First-principles data

- SnGe2O6 (C2/c): r²SCAN+rVV10 enthalpy of formation -1.81 eV atom⁻¹
- Cu2MoO5 (C2/m): r²SCAN+U enthalpy of formation -1.34 eV atom⁻¹